Calculated properties

1. Al2WO6 (space group No. 136), neutral O vacancy (VO): r²SCAN+U change of the net moment by a vacancy 2 μB
2. Ni9Al4Si12 (space group No. 216), neutral Ni vacancy (VNi): DFT (r2SCAN) change of the net moment by a vacancy 0.00 μB
3. LaInS2 (space group No. 194), neutral S vacancy (VS): r²SCAN+rVV10 change of the net moment by a vacancy 0.00 μB
4. Sm4RhSn4 (space group No. 12), neutral Sn vacancy (VSn): DFT (PBEsol) (remark: 4f moments left out) change of the net moment by a vacancy 0.00 μB
5. K3Sr16Sm5SbAsS22 (space group Cm), neutral S vacancy: r²SCAN+rVV10 (remark: 4f moments left out) change of the net moment by a vacancy 0.95 μB
6. Li2Sc2W3TeO16 (space group No. 3), neutral O vacancy (VO): DFT (r2SCAN) change of the net moment by a vacancy 0.00 μB
7. Ra3AcHf2Zr2O12 (space group No. 224), neutral O vacancy (VO): DFT (r2SCAN) change of the net moment by a vacancy 0.00 μB
8. TlSc3O6 (space group Ia-3), neutral O vacancy: DFT (r2SCAN) change of the net moment by a vacancy 0.00 μB